DFT results

Task: estimate the LDA (VWN) result for BaLa2Ir in #166 (remark: doubtful).
Answer: mean Fermi velocity 2.902 10⁵ m/s

Task: estimate the HSE06 result for Tl2SeCl4Br2 in #139 (-1.5% biaxial strain parallel to (001)).
Answer: mean electron effective mass 0.53 m_e

Q: What does HSE06 give for InB3P3As in #8?
A: The calculated band gap is 0.51 eV.

Q: What does LDA give for Cd3HgSe4 in #160?
A: The volume is 27.1 Å³/atom.

Q: What does HSE06 give for orthoenstatite-type MgGeO3?
A: The longest distance from O to its first shell of neighbours is 1.803 Å.

Q: What does HSEsol give for WCr10 in #12?
A: The density of states within about 0.4 eV of the Fermi level is 0.444 states/eV per atom.

Task: estimate the LDA result for C2N2Se in #64 (remark: without LO-TO splitting).
Answer: highest zone-center phonon frequency 2229 cm-1

Q: What does r²SCAN give for W5Mo4 in #139 (uniaxial [110] strain of +4.5%)?
A: The density of states within about 0.2 eV of the Fermi level is 0.468 states/eV per atom, the energy relative to the unstrained cell is 34.35 meV/atom and the uniaxial stress, positive in tension is 15.32 GPa.

Task: estimate the HSE06 result for Nb3SbO8F4 in #25.
Answer: density 4.187 g/cm³, mean distance to the nearest neighbour 1.910 Å, lattice constant a 5.628 Å, lattice constant b 7.557 Å, lattice constant c 5.637 Å and mean distance from the Sb site to its 6 nearest neighbours 1.936 Å

Task: estimate the SCAN result for ScAg2SbS4 in P2/m.
Answer: calculated smallest direct gap 1.222 eV

Q: What does PBEsol give for Mn2Ru5RhGa4 in #8 (+1% biaxial strain parallel to (010)) (remark: not the ground state)?
A: The density of states within about 0.4 eV of the Fermi level is 0.622 states/eV per atom, the spin polarisation near the Fermi level is 24.71 %, the largest spin moment on one atom is 2.792 μB, the energy relative to the unstrained cell is 2.866 meV/atom and the mean in-plane stress, positive in tension is 3.501 GPa.

Task: estimate the r²SCAN result for InRhF6 in R-3.
Answer: volume 13.0 Å³/atom

Task: estimate the PBEsol result for TaNb3As2P2 in C2 (+1.5% biaxial strain in the (001) plane).
Answer: density of states within about 0.2 eV of the Fermi level 0.155 states/eV per atom, energy relative to the unstrained cell 9.354 meV/atom and mean in-plane stress, positive in tension 6.152 GPa

Task: estimate the r²SCAN result for MgMn5Te6 in #156.
Answer: volume 32.7 Å³/atom

Task: estimate the AM05 result for KTlPb2Br6 in R3.
Answer: hole mass (harmonic mean over directions) 0.409 m_e

Task: estimate the HSE06 result for CsRbPtH4 in #119 (uniaxial [100] strain of +1%).
Answer: lattice constant c 8.427 Å, density 4.256 g/cm³, mean distance to the nearest neighbour 2.061 Å, shortest distance from Cs to its first shell of neighbours 3.091 Å, longest distance from Cs to its first shell of neighbours 3.097 Å and mean transverse strain -0.322 %

Task: estimate the LDA result for Nb2CSe2 in #164.
Answer: density of states within about 0.2 eV of the Fermi level 0.216 states/eV per atom

Q: What does r²SCAN give for Cd2HgO3 in #12?
A: The mean distance from the Cd site to its 6 nearest neighbours is 2.373 Å.

Task: estimate the rVV10 result for C2H6S6 in P21/c.
Answer: hole mass (harmonic mean over directions) 2.928 m_e

Q: What does PBEsol give for Ta5Pd2 in #139 (uniaxial [100] strain of +2.4%) (remark: doubtful)?
A: The energy relative to the unstrained cell is 4.532 meV/atom.

Task: estimate the LDA result for Fe2Ni9As in #123 (under 7.5 GPa).
Answer: volume 10.1 Å³/atom

Q: What does r²SCAN give for SrBi2SnO6 in #146 (-2.4% biaxial strain parallel to (10-10))?
A: The volume is 15.9 Å³/atom.

Q: What does r²SCAN give for LiNbPtZn in F-43m?
A: The elastic constant C44 is 121.8 GPa, the Poisson's ratio (Hill average) is 0.298, the longitudinal speed of sound in a polycrystal is 5.048 km/s, the transverse speed of sound in a polycrystal is 2.707 km/s and the elastic Debye temperature is 368.8 K.

Task: estimate the r²SCAN result for Ga7P2As3Sb2 in #8 (under 0.5 GPa).
Answer: median energy of the optical transitions 4.101 eV